First-principles data

monoclinic Cs2NaMnC6N6 in #14 by DFT (r2SCAN) -> Curie temperature 1.7 K, mean field temperature 2.2 K, Curie Weiss temperature 2.2 K, magnon bandwidth 1.1 meV, spin wave stiffness 5.4 meV Å², exchange stiffness 0.01 pJ/m
monoclinic calcium sulfite in #11 by DFT (r2SCAN) -> volume 12.5 Å³ per atom
monoclinic PtPdSb4 in #14 by DFT (r2SCAN) -> states at Fermi level with spin-orbit coupling 0.18 per eV per atom
Ag2CoF6 in P42/mnm by r2SCAN+U -> states at the Fermi level 0.40 per eV per atom
rhombohedral Ni8YLa3 in #160 by DFT (r2SCAN) -> interband ε2 (3 eV) 19, interband ε2 (5 eV) 7.8
monoclinic TlK2CsCl4 in #10 by r2SCAN+rVV10 -> distance to the next valence band 0.59 eV
rhombohedral In4ZnP4S in #160 by r2SCAN+rVV10 -> electron effective mass 0.11 electron masses
monoclinic C4H6O4Zn in #14 by r2SCAN+rVV10 -> elastic constant (C44) 2.4 GPa, elastic constant (C55) 6.8 GPa, elastic constant (C66) 10.1 GPa, elastic constant (C15) -4.9 GPa, elastic constant (C25) -0.9 GPa, elastic constant (C35) -2.7 GPa
triclinic KCu4P3O12 in #2 by r2SCAN+U -> energy above hull 0.0 meV/atom, density 4.05 g/cm³
YSc2Ru in Cmcm, 99Ru Mössbauer spectrum by DFT (r2SCAN) -> isomer shift against Ru metal (Ru) 0.29 mm/s, quadrupole coupling (Ru) 0.39 mm/s, field gradient Vzz (Ru) 5.08 ×10²¹ V/m², field gradient's asymmetry (Ru) 0.44
trigonal Mn2TlK3Br8 in #164 by r2SCAN+U+rVV10 -> volume 36.9 Å³ per atom
monoclinic BiAlBa2As in #11 by r2SCAN+rVV10 -> permittivity at 633 nm (ε1) 6.6, permittivity at 633 nm (ε2) 6.3
monoclinic C10H12F2O2S in #4 by r2SCAN+rVV10 -> energy above hull 221 meV/atom, cohesive energy 4.64 eV/atom, density 1.56 g/cm³
orthorhombic CuAcCe2N4 in #63 by DFT (r2SCAN) -> r2SCAN gap without the coupling 1.23 eV
rhombohedral Lu2CaK7B15O30 in #155 by DFT (r2SCAN) -> nearest neighbours (B–O) 1.33 Å, nearest neighbours (Lu–O) 2.16 Å, nearest neighbours (Ca–O) 2.36 Å, nearest neighbours (K–O) 2.71 Å
monoclinic (H3O)(H2)Cl·2H2O in #9 by r2SCAN+rVV10 -> nearest neighbours (H–H) 0.75 Å, nearest neighbours (O–H) 0.98 Å, nearest neighbours (H–Cl) 1.95 Å
monoclinic ReSr2NaO6 in #14 by hybrid DFT (HSE06) -> theoretical least direct gap 3.71 eV, theoretical band gap with spin-orbit coupling 3.54 eV, theoretical least direct gap with spin-orbit coupling 3.62 eV
hexagonal Pd6SiSb2 in #189 by DFT (r2SCAN) -> volume 16.5 Å³ per atom
trigonal V2ScK2RbO8 in #164 by r2SCAN shifted to the HSE06 gap -> refractive index at 589 nm (across c) 1.90, refractive index at 589 nm (along c) 1.96
orthorhombic InNd3S6 in #58 by DFT (r2SCAN) -> volume 23.1 Å³ per atom
orthorhombic yttrium oxyfluoride in #62 by DFT (r2SCAN) -> shear modulus 60.8 GPa, Young's modulus 158 GPa, Poisson ratio 0.30, density 5.00 g/cm³, hydrostatic bulk modulus 129 GPa, universal anisotropy index 0.49; vs measured: YOF (phase not stated): density = 5.18 g/cm³
rhombohedral Np3CaCs3S8 in #166 by r2SCAN+rVV10 -> states at the Fermi level 0.27 per eV per atom
cubic HgCsCl3 by r2SCAN+rVV10 -> nearest neighbours (Hg–Cl) 2.64 Å, nearest neighbours (Cs–Cl) 3.73 Å
tetragonal AuCo3Sc4 in #123 by DFT (r2SCAN) -> site moments (Sc) -0.25 μB